Computed values

Task: estimate the r²SCAN+rVV10//rev-vdW-DF2 result for the elementary step Ti(CH$_3$)Cl$_3$* → Ti(CH$_3$)Cl$_2$* + Cl* over the silicon-terminated (021) facet of C49-phase TiSi$_2$ (axis convention a < c < b) (remark: the same calculation in rev-vdW-DF2 missed its lab check; an adsorbed state has a lower form, perhaps behind a barrier; DFT didn't follow the whole path).
Answer: transition-state energy relative to the adsorbed reactant 0.14 eV

Q: What does rev-vdW-DF2 on r²SCAN+rVV10 geometries give for the reaction Si-H + HCl → Si-Cl + H2 of one molecule with one Si-H bond in a-Si:H with 10 at.% H (H$_{12}$Si$_{108}$ model) (mean over 3 typical bonds) (remark: the same calculation in r2SCAN+rVV10 missed its lab check on reaction energies; a learned potential made the glass; some cells of the glass have a lower form)?
A: The net reaction energy (zero at infinitely separated molecule and glass, byproduct evolved as free gas, exothermic negative) is -0.37 eV.

Task: estimate the DFT-r2SCAN result for a gold substitutional on zinc in zincite (zinc oxide) (charge +1, Au relaxed off the site).
Answer: Au off-centering distance d$_{off}$ 0.62 Å

Q: What does rev-vdW-DF2//r²SCAN+rVV10 give for the etch step (*N)2(*NH)SiF + HF(g) + NH3(g) → (*N)(*NH)SiF2 + *NH + NH3(g) (HF breaking the Si-N back bond (to *N), with NH3 as the proton's relay) on amorphous Si3N4 with 4.3 NH2 and 4.3 NH per nm² (at the Si that starts bonded to F at 1.61, N at 1.70, N at 1.78 and N at 1.82 Å, whose 1.78 Å bond breaks, 1.16 nm² cell) (remark: r2SCAN+rVV10 missed its lab check on barriers; a higher saddle may lie on the way; its edge-sharing tetrahedra may be unusually reactive; one patch of a glass that a learned potential made; one site of one small amorphous model; other bonds change too; the saddle covers only part of the step; the surface is metastable, as it has a lower form)?
A: The barrier height referenced to an intermediate is 2.21 eV, the energy of the transition state with respect to the infinitely separated reactants is -0.23 eV and the reverse energy barrier ΔE‡ relative to an intermediate is 1.61 eV.

Task: estimate the binary-encounter-Bethe (BEB) theory on G0W0 levels//ωB97X-D3(BJ) result for gaseous MoMeCl3 (name: trichloro(methyl)molybdenum) (remark: not checked against measurements).
Answer: 10 eV total electron ionisation (EI) cross-section 0.146 Å², 12 eV total electron ionisation (EI) cross-section 0.482 Å², 15 eV total electron ionisation (EI) cross-section 2.81 Å², 20 eV total electron ionisation (EI) cross-section 7.47 Å², 30 eV total electron ionisation (EI) cross-section 13.4 Å² and 50 eV total electron ionisation (EI) cross-section 17.9 Å²

Task: estimate the DFT-HSE06 result for a phosphorus substitutional on tin in ordered inverse spinel zinc orthostannate (P4$_1$22).
Answer: d$_{min}$(P–O), q = +1 1.70 Å and Δr(P) from the lattice site, q = +1 0.04 Å

Q: What does TASK give for N_O with added F near the a-Al$_2$O$_3$/a-InGaZnO$_4$ interface (6.5 Å into the amorphous InGaZnO4 from interface 1) (remark: one site in one model; one charge is only metastable; the glass itself may hold the carrier; includes a wider rearrangement of the stack; an unsure charge correction; its depth differs with its charge; the same calculation in HSE06 missed its lab check)?
A: The thermodynamic charge-state transition energy (+5/+4) measured from the valence band top of amorphous InGaZnO$_4$ is -0.37 eV.

Task: estimate the r²SCAN+rVV10 result for the band of the Si-O stretch of OH bonded to Hf and Si (one mode per cell) at the reacting site before the step O-HfBr3* + H → O-HfBr2* + HBr (earlier: HfBr4 binds at O-H and loses Br as HBr) on Q³ α-cristobalite SiO$_2$(101) surface (4.9 SiOH nm⁻²) (1.6 nm² cell).
Answer: average bond length for the stretching mode 1.677 Å and Cartesian interatomic force constant along the bond 18.4 eV/Å²

Task: estimate the r²SCAN molecular dynamics result for the recoil ejection of AlF from the surface of (100)-oriented aluminum with 0.8 × 10¹⁴ fluorine atoms/cm² added to its bare surface (kick along the outward normal to the group AlF as a whole with ligands that it shared with its neighbours, which has 8 Al-Al and 1 F-Al bonds to the surface and whose Al lies 1.16 Å below the highest atom, 1.27 nm² cell at 0 K, one trajectory after a recoil of 3.124 eV).
Answer: increase in potential energy at t = 161.05 fs 2.35 eV

Q: What does binary-encounter-Bethe (BEB) theory on Hartree-Fock orbitals with an ωB97M-V threshold give for gaseous PH2(NHMe) (name: (methylamino)phosphine) (remark: this method missed its lab check)?
A: The peak electron-impact TICS is 9.52 Å².

Q: What does r²SCAN+rVV10 give for the reaction O-H* + HfCp(NMe2)3 → O-Hf(C5H5)(NMe2)2* + HNMe2 (first ligand exchange) on hydroxylated hexagonal La2O3(0001), with 10.0 OH per nm² (1.20 nm² cell) (remark: this method missed its lab check on barriers)?
A: The E(TS) − E(adsorbed reactants) is 0.30 eV, the barrier height measured from the separated reactants is -1.15 eV, the reverse barrier from the adsorbed products is 0.81 eV and the effective barrier with desorption included (largest climb from any state to a later one along the reaction path) is 0.30 eV.

Q: What does ωB97M-V//ωB97X-D3(BJ) give for the formation of VO(SiCl$_3$)Cl$_2$ from VOCl$_3$ and SiCl$_2$ via gas-phase insertion (remark: this method missed its lab check on transition metals' reaction enthalpies; a species has a lower, rearranged form)?
A: The ΔH$_{rxn}$ at 298 K is -132.5 kJ/mol, the reaction Gibbs free energy (T = 100 °C, p = 1 bar) is -70.5 kJ/mol, the reaction Gibbs free energy (T = 200 °C, p = 1 bar) is -52.5 kJ/mol, the reaction Gibbs free energy (T = 300 °C, p = 1 bar) is -34.5 kJ/mol and the reaction Gibbs free energy (T = 400 °C, p = 1 bar) is -16.5 kJ/mol.

Task: estimate the rev-vdW-DF2 result for the reaction Al(CH3CH(CH2)CH3)Cl* → AlCl* + CH3CH(CH2)CH3* on Al/Cu-terminated θ-CuAl2(101) (remark: this method missed its lab check).
Answer: transition-state energy relative to the adsorbed reactant 0.69 eV

Q: What does r²SCAN+rVV10//rev-vdW-DF2 give for SiFI₃ adsorbed on the Si-terminated HfSi(210) surface (b < c < a) (remark: the same calculation in rev-vdW-DF2 missed its lab check; an adsorbate has partly split; some starts fell apart, so it may be short-lived)?
A: The E$_{ad}$ (negative = bound) is -2.62 eV and the E$_f$ (vs. HF(g), SiH$_4$(g), HI(g), H$_2$(g)) is -5.94 eV.

Task: estimate the RPBE on rescaled r²SCAN geometries (VASP) result for Nb_Sc at the (111) APB in Al$_3$Sc (scandium trialuminide) (Pm$\bar{3}$m) (with a shift of 1/2[1-10], relative to its site in the bulk) (remark: not checked against measurements; the reference site may not be converged).
Answer: site energy at 1.2 Å from the fault center with 11 Al and 1 Sc neighbors -0.382 eV and E$_{site}$ at d = 3.5 Å from the fault center (next to 12 Al) -0.084 eV

Q: What does ωB97M-V/SMD//B3LYP-D4 give for the reaction TaO(OH)$_2$-OTaO(OH)$_2$ + HO$_2$⁻ (aq, Ta-O cleavage, anion O-O bond kept, Ta$_2$O$_5$ cluster model) (3 further explicit waters, etchant at 1 mol/L, a path on which the metal first binds the new group) (remark: this method missed its lab check; the metal has fewer neighbors than in many solids, so may react far more easily than its film; the metal may hold too few waters; ωB97M-V's barriers on metals are below measured ones; forms with a further bridge, which can be much lower, were left out)?
A: The electronic part (gas phase) of the Gibbs activation barrier at 25 °C is 71.4 kJ/mol, the implicit-solvent correction to the activation free energy at 25 °C is 5.8 kJ/mol, the thermal enthalpy correction to ΔG‡ (excluding ZPE) at 25 °C is -3.6 kJ/mol and the entropy term (-TΔS) of the free energy barrier at 25 °C is 5.9 kJ/mol.

Q: What does DFT-r2SCAN give for the Ar impurity in the bcc-Mo Σ3(110) twist GB (one solute atom per 0.84 nm²) (remark: not checked against measurements)?
A: The surface segregation energy from a substitutional site in bulk Mo, solute left at its as-cleaved site (negative if bound) is -7.01 eV.

Q: What does PBEsol on r²SCAN geometries give for Sb_Zr in a-Cu$_{50}$Zr$_{50}$ (mean over sites) (remark: not checked against measurements; a learned potential made the glass; only 1 site gave a value)?
A: The E$_f$ of the substitutional defect relative to bulk Sb and bulk Zr is -0.56 eV.

Q: What does PBEsol ΔSCF on r²SCAN+rVV10 geometries give for a C atom (bonded to 3 H and Si; one of 3 alike) of intact adsorbed SiMe3(NMe2) on Ta$_2$O$_5$ (amorphous, 4.7 surface OH per nm²) (coverage 0.79 per nm²) (remark: not checked against measurements; one small patch, and a learned potential made the glass; the surface is metastable, as it has a lower form; at best metastable, as a reacted form is lower)?
A: The C 1s CLS (reference: C bonded to 3 H and 1 Si in gaseous TMSDMA) is -1.00 eV.

Task: estimate the HSE06 on r²SCAN geometries result for an O atom (bonded to 2 In and 2 Ga; 2.79 Å from the defect) at interstitial H (charge +1; as a hydroxyl; nearest metals Ga at 2.5 Å, Zn at 2.6 Å, Zn at 2.8 Å, In at 2.9 Å and In at 2.9 Å) in a-In–Ga–Zn–O with cation ratio In:Ga:Zn = 2:3:1 (remark: such values missed their lab check; a learned potential made the glass; the sign means little, as η is near 1).
Answer: ¹⁷O quadrupolar coupling constant C_Q -2.87 MHz

Task: estimate the r²SCAN+rVV10 result for a free-standing (001) film of 6 cation layers cut from monoclinic (P21/c) ZrO2 (2×1 cell, bare, doped with 1 Zn for Zr and 1 O vacancy per 54 Å² cell, dopants in the middle layers) (remark: not checked against measurements; the doped film is only metastable).
Answer: E$_{sol}$ relative to wurtzite ZnO (taken up) and monoclinic ZrO$_2$ (given off) 1.607 eV per Zn and absolute change on doping in the vacuum-level difference between the two faces 0.22 eV

Task: estimate the RPBE//rev-vdW-DF2 result for RuH2(PF3)4 adsorbed on Al-terminated RuAl(100) precovered with 14.9 Al per nm² (1.61 nm² cell) (remark: the same calculation in rev-vdW-DF2 missed its lab check on clean surfaces; an adsorbed state may be short-lived; the layer is metastable).
Answer: shift in adsorption energy vs. the clean surface (positive if weaker) 0.11 eV

Q: What does DD-r²SCAN + one-dimensional multiphonon theory with HSE06 coupling give for a chromium substitutional on silicon in Si$_2$N$_2$O (disilicon dinitride oxide) (Cmc2$_1$) (net spin 3 μB at charge -3 and 4 μB at charge -4) (remark: one charge is never the lowest (negative U); the same atoms are lower as another defect; the spin is unsure; an unsure charge correction; the repulsion is overstated; such values missed their lab check badly, and real capture can be far faster)?
A: The σ$_n$ (direct multiphonon, 300 K, q = -3) is 1.2e-23 cm².

Q: What does LAK ΔSCF on r²SCAN geometries give for an O atom (neighbours Ga at 1.85 Å (which has 4 O), Ga at 1.90 Å (5 O), In at 2.11 Å (5 O); 2.6 Å from the defect) at an O vacancy (charge +2; the missing O was bonded to 3 Ga; nearest metals Ga at 1.8 Å, Ga at 2.1 Å, Ga at 2.8 Å, In at 3.1 Å and Ga at 3.5 Å) in amorphous In-Ga-O with In:Ga = 1:2 (remark: not checked against measurements; a learned potential made the glass; without the cell's charged background, about 0.2 eV higher per unit of positive charge)?
A: The O 1s chemical shift in binding energy, referenced to the average of all O sites in the defect-free film is 0.26 eV.

Q: What does harmonic transition-state theory on rev-vdW-DF2 give for the reaction CNH* → CN* + H* on Si-terminated IrSi(011) (axes b < a < c) precovered with 15.3 Si per nm² (1.57 nm² cell) (remark: this method missed its lab check on clean surfaces' barriers; the surface itself rearranges; the barrier may be far too high, as the path may not begin at the reactant's lowest pose; the layer is metastable)?
A: The log₁₀(k_−1/s⁻¹), reverse step, per site with θ = 1 for each reacting adsorbate, T = 300 °C is -0.2.

Task: estimate the PBE0-D3(BJ)/SMD//B3LYP-D4 result for the InCl$_2$(H$_2$O)-SbH$_2$ + H$_2$O$_2$ reaction in water (In–Sb bond oxidation, cluster model of InSb) (3 further explicit waters, etchant at 1 mol/L, multistep oxidation) (remark: this method missed its lab check; the metal has fewer neighbors than in many solids, so may react far more easily than its film; the metal may hold too few waters; ωB97M-V's barriers on metals are below measured ones).
Answer: Gibbs free energy of activation ΔG‡ at 25 °C for the greatest climb from the reactants or any previously reached minimum 108.0 kJ/mol and log₁₀(k$_{TST}$/s⁻¹) per bond (25 °C, [etchant] = 1 M) -6.1

Task: estimate the RPBE on rescaled r²SCAN geometries result for diffusion of interstitial helium in MoN (molybdenum mononitride) (Pnma) (remark: not checked against measurements).
Answer: 3D migration energy barrier E$_m$ without zero-point correction 1.50 eV and activation energy for three-dimensional migration including r2SCAN zero-point energy 1.47 eV

Q: What does DFT-PBEsol give for the band of the antisymmetric C-H stretch of CH3 bonded to N (the lower in wavenumber of 2 such; 6 modes per cell) at the reacting site after the step C-H* + Hf(NMe2)4 → C-Hf(NMe2)3* + HNMe2 on diamond(111) with 1 ML of H (one on each surface C atom) (0.9 nm² cell) (remark: the product may have lower forms)?
A: The average bond length for the stretching mode is 1.113 Å.

Task: estimate the DFT-HSE06 result for N on Si's site near the interface of pseudomorphic Si0.75Ge0.25 on Si(001) (3.1 Å into the Si0.75Ge0.25 from interface 1, at a site bonded to 4 Si) (remark: one site in one model).
Answer: net spin magnetic moment in charge state -1 0.00 μB, d$_{min}$ of the N atom (bond to Si, q = -1) 1.810 Å and Q(N) from IAO analysis, charge state -1 -0.99 e

Task: estimate the DFT-HSE06 result for a pair made of a carbon substitutional on oxygen and a strontium substitutional on hafnium in baddeleyite-type hafnium oxide (charge -1, spin 1/2, on the O site with 3 Hf at a mean 2.08 Å, about C1 symmetry, nucleus: Hf with 6 O at 2.02 to 2.29 Å and 1 C at 2.25 Å, 2.25 Å from the atom with the most spin) (remark: the isotropic part lacks core polarization).
Answer: smallest-magnitude principal value of the ¹⁷⁷Hf hyperfine tensor -21.1 MHz, ¹⁷⁷Hf A-tensor eigenvalue of intermediate magnitude -23.6 MHz and ¹⁷⁷Hf HFC principal value A$_{ii}$ (greatest in magnitude) -25.0 MHz

Q: What does PBE0-D3(BJ)/SMD//B3LYP-D4 give for aqueous-phase scission of the molybdenum–oxygen bond in MoO$_2$(OH)-OMoO$_2$OH (a molecular model for MoO$_3$) by HF (4 further explicit waters, etchant at 1 mol/L, a path on which the metal first binds the new group) (remark: this method missed its lab check; includes the metal's uptake of water; the metal may hold too few waters; forms with a further bridge, which can be much lower, were left out)?
A: The ΔG of the reactant complex vs. separated reactants (25 °C) is 22.3 kJ/mol, the ΔG‡(TS1) vs. separated reactants (Mo–F formation + H transfer, 25 °C) is 28.5 kJ/mol, the ΔG(separated reactants → intermediate) at 25 °C, with the bond still intact and a new ligand other than water on the metal is -19.2 kJ/mol, the ΔG$_{TS2}$ (Mo-O breaking + H transfer, T = 25 °C, relative to the free reactants) is 31.1 kJ/mol and the relative free energy of the product complex (PC) at 25 °C, with the sum of the isolated reactants set to zero is 24.5 kJ/mol.

Q: What does ωB97M-V//PBE0-D3(BJ) give for the gas-phase reaction MoCl5(NH3) → MoCl5 + NH3 (remark: this method missed its lab check)?
A: The free energy change ΔG for the reaction at 500 K, 1 bar is 32 kJ/mol and the free energy change ΔG for the reaction at 700 K, 1 bar is 3 kJ/mol.